Simulation summary

compound; system; method; remark; result
aqueous cleavage of the Si-O bond of SiF3-OSO2OH (a cluster model of SiO2 in sulfuric acid) by F⁻; 3 further explicit waters, etchant at 1 mol/L, associative path; ωB97M-V/C-PCM//B3LYP-D4; this method missed its lab check; "Gibbs energy barrier at 25 °C (largest rise from the reactants or any minimum reached first) 17.9 kJ/mol; log10 of the Eyring rate per bond in s⁻¹ (25 °C, 1 mol/L of etchant) 9.6"
cleavage of the Si–Sn bond by aqueous OH⁻ in the SiH2(OH)-SnH3 cluster model of SiGeSn; 3 further explicit waters, etchant at 1 mol/L, an alternative to the lowest path found, direct path with no adduct; r²SCAN-D4/SMD//B3LYP-D4; this method missed its lab check; Gibbs energy barrier at 25 °C (largest rise from the reactants or any minimum reached first) 54.0 kJ/mol
oxidation of the Ge–Si bond in SiGe (modeled by the cluster Ge(SiH3)(OH)2-SiH3) by H2O2 combined with HCl in aqueous solution; 3 further explicit waters, etchant at 1 mol/L, its parts already together, multistep oxidation; PBE0-D3(BJ)/SMD//B3LYP-D4; "this method missed its lab check; ωB97M-V's barriers for Ge and SiGe are far above those from measured etch rates"; "Gibbs energy barrier at 25 °C (largest rise from the reactants or any minimum reached first) 84.1 kJ/mol; log10 of the Eyring rate per bond in s⁻¹ (25 °C, 1 mol/L of preassociated etchant) -1.9"
Si–N bond cleavage in the silicon nitride cluster model Si(NH2)3-N(SiH3)2 by two HF molecules in aqueous solution; 3 further explicit waters, etchant at 1 mol/L, its parts already together, an alternative to the lowest path found, associative path; ωB97M-V/C-PCM//B3LYP-D4; "this method missed its lab check; ωB97M-V's Si-N barriers are far below those from measured etch rates"; Gibbs energy barrier at 25 °C (largest rise from the reactants or any minimum reached first) 100.8 kJ/mol
the aqueous cleavage of the Si-Si bond of Si(AsH2)(SiH3)(OH)-SiH3 (a cluster model of silicon with arsenic) by HF; 3 further explicit waters, etchant at 1 mol/L, associative path; ωB97M-V/C-PCM//B3LYP-D4; this method missed its lab check; "Gibbs energy barrier at 25 °C (largest rise from the reactants or any minimum reached first) 107.6 kJ/mol; log10 of the Eyring rate per bond in s⁻¹ (25 °C, 1 mol/L of etchant) -6.1"
aqueous SiF3-CH2SiH3 + F⁻ reaction (Si-C cleavage, SiC or SiCO cluster model); 3 further explicit waters, etchant at 1 mol/L, an alternative to the lowest path found, associative path; r²SCAN-D4/SMD//B3LYP-D4; "this method missed its lab check; rough, as a constrained structure stands in for a saddle"; Gibbs energy barrier at 25 °C (largest rise from the reactants or any minimum reached first) 113.2 kJ/mol
aqueous cleavage of the Si-O bond of Si((CH2)3NH2)(OH)2-OSiH3 (a cluster model of a low-k film or a silane's monolayer) by HF with H3O⁺; 3 further explicit waters, etchant at 1 mol/L, its parts already together, an alternative to the lowest path found, associative path; ωB97M-V/C-PCM//B3LYP-D4; this method missed its lab check; Gibbs energy barrier at 25 °C (largest rise from the reactants or any minimum reached first) 48.1 kJ/mol
cleavage of the Ge–Si bond by aqueous HF2⁻ in the Ge(SiH3)3-SiH3 cluster model of SiGe; 3 further explicit waters, etchant at 1 mol/L, direct path with no adduct; ωB97M-V/SMD//B3LYP-D4; "this method missed its lab check; ωB97M-V's barriers for Ge and SiGe are far above those from measured etch rates"; "Gibbs energy barrier at 25 °C (largest rise from the reactants or any minimum reached first) 177.6 kJ/mol; log10 of the Eyring rate per bond in s⁻¹ (25 °C, 1 mol/L of etchant) -18.3; log10 of the second-order Eyring rate constant per bond in L mol⁻¹ s⁻¹ (25 °C, dilute limit) -18.3"
H3PO4-promoted Si–N hydrolysis of the silicon nitride model cluster Si(NHSiH3)2(OH)-NHSiH3 in water; 3 further explicit waters, etchant at 1 mol/L, associative path; ωB97M-V/C-PCM//B3LYP-D4; "this method missed its lab check; ωB97M-V's Si-N barriers are far below those from measured etch rates"; "Gibbs energy barrier at 25 °C (largest rise from the reactants or any minimum reached first) 65.9 kJ/mol; log10 of the Eyring rate per bond in s⁻¹ (25 °C, 1 mol/L of etchant) 1.3"
cleavage of the Si–O bond by aqueous OH⁻ in the Si(OH)3-OSi(OH)3 cluster model of SiO2; 6 further explicit waters, etchant at 1 mol/L, an alternative to the lowest path found, associative path; LC-ωPBE-D3(BJ)/SMD//B3LYP-D4; this method missed its lab check; Gibbs energy barrier at 25 °C (largest rise from the reactants or any minimum reached first) 67.1 kJ/mol
the aqueous oxidation of the Si-Si bond of Si(GeH3)2(OH)-SiH3 (a cluster model of SiGe) by peracetic acid; 3 further explicit waters, etchant at 1 mol/L, multistep oxidation; PBE0-D3(BJ)/SMD//B3LYP-D4; this method missed its lab check; "Gibbs energy barrier at 25 °C (largest rise from the reactants or any minimum reached first) 79.3 kJ/mol; log10 of the Eyring rate per bond in s⁻¹ (25 °C, 1 mol/L of etchant) -1.1"
the aqueous cleavage of the Al-F bond of AlF2(H2O)3-F by F⁻; 3 further explicit waters, etchant at 1 mol/L, a path on which the metal first binds the new group; LC-ωPBE-D3(BJ)/SMD//B3LYP-D4; "this method missed its lab check; ωB97M-V's barriers on metals are below measured ones"; "Gibbs energy barrier at 25 °C (largest rise from the reactants or any minimum reached first) 42.3 kJ/mol; log10 of the Eyring rate per bond in s⁻¹ (25 °C, 1 mol/L of etchant) 5.4"